Computed values

formula, space group, functional, volume [Å³/atom]
manganese cobalt copper nitride (MnCo₂CuN), "P4/mmm, no. 123", r2SCAN+rVV10, 10.7
LuAl2Si2, P-3m1, mBEEF, 19.1
ordered Hg₀.₂Zn₀.₈S, "I4̄, no. 82", Stillinger-Weber (force field), 20.8
Ga₆N₂P₂SbAs, "P1, no. 1", HSE, 18.4